{"compound": "amorphous Si3N4 with 4.3 NH2 and 4.3 NH per nm²", "system": "TiCl4 adsorbed on a full inhibitor layer of acetylacetone (enol) (bound by Hacac + NH2* → C5H7O2* + NH3; 3.4 per nm²), 1.16 nm² cell", "method": "rev-vdW-DF2//r2SCAN+rVV10", "remark": "not checked against measurements; one patch of a glass that a learned potential made; the slab has a lower form", "molecular adsorption energy (negative if bound) [eV]": -0.91}
{"compound": "the aqueous cleavage of the Ta-O bond of TaO(OH)2-OTaO(OH)2 (a cluster model of Ta2O5) by H2PO4⁻", "system": "3 further explicit waters, etchant at 1 mol/L, a path on which the metal first binds the new group", "method": "ωB97M-V/C-PCM//B3LYP-D4", "remark": "this method missed its lab check; in ωB97M-V/SMD it lies below a neighboring minimum, so is no barrier from that side; includes the metal's uptake of water; the metal may hold too few waters; forms with a further bridge, which can be much lower, were left out", "Gibbs energy of the third transition state relative to the separated reactants (Ta-O breaks, 25 °C) [kJ/mol]": -62.1}
{"compound": "aqueous conversion of [Ru(C6H5O7)(OH)(H2O)2]⁻ (octahedral, doublet, ligand bound by 1 alcohol O and 2 carboxyl O, protonated at carboxyl O) to [Ru(C6H5O7)(OH)(H2O)2]⁻ (octahedral, doublet, ligand bound by 1 alcohol OH and 2 carboxyl O, protonated at coordinated alcohol O)", "system": "ligand, in any protonation state: citrate", "method": "r2SCAN-D4/SMD//B3LYP-D4 with no outer waters", "remark": "not checked against measurements", "standard Gibbs energy change at 25 °C [kJ/mol]": 13.9}
{"compound": "short-circuited Ir(111)/ZrO2(001)/Ir(111) capacitor with a polar Pca2_1 film", "system": "8 cation planes thick, fcc Ir strained to fit the film, abrupt single-domain model, polarization counted from cubic fluorite, at the interface that the polarization points toward", "method": "r2SCAN+rVV10", "remark": "not checked against measurements; the electrode is strained by up to 6.2%", "distance from the film's outermost cations to the electrode's first plane [Å]": 2.53, "buckling of the electrode's first plane [Å]": 0.28, "Bader charge of the nearer half of the electrode [e/nm²]": -1.90, "mean Bader charge of the film's outermost O [e]": -1.21, "greatest height of the film's O beyond its outermost cations [Å]": 0.41}